Computed values

* GeSeS in P4̄m2: rev-vdW-DF2 atomic volume 24 A^3/atom
* Sc₈Pt₄Cu₂ZnCd in P2/m, -0.8% biaxial strain in the (001) plane: SevenNet-l3i5 (machine-learned potential) atomic volume 18 A^3/atom
* Cs₂RbMnO₄ in Imm2, spins parallel: LDA+U atomic volume 21 A^3/atom
* Ni₃O₄ in Cmmm, -1.5% biaxial strain in the (001) plane: r²SCAN atomic volume 9 A^3/atom
* Zr₂AgNi₃In₂ in P4̄m2, +3% uniaxial strain along [001]: SOGGA11 atomic volume 18 A^3/atom
* V₆SnSb in Pm3̄: GGA-PBEsol atomic volume 15 A^3/atom
* infinite-layer SrCuO2 in P4/mmm, -0.75% uniaxial strain along [001]: r²SCAN atomic volume 13 A^3/atom
* Cs₂NaZnF₆ in Fm3̄m, -1% biaxial strain in the (111) plane: PET-OMAD-S (machine-learned potential) atomic volume 16 A^3/atom
* Li2BaSnO4 in I-42m: PBEsol+D3(BJ) atomic volume 14 A^3/atom
* CdPb₃S₃Se in R3m: r²SCAN atomic volume 26 A^3/atom
* PdAu₆Ga in I4/mmm: PET-OMat-S (machine-learned potential) atomic volume 17 A^3/atom
* K₂TaRuO₆ in Fm3̄m: MACE-MPA-0 (machine-learned potential) (remark: not the ground state) atomic volume 13 A^3/atom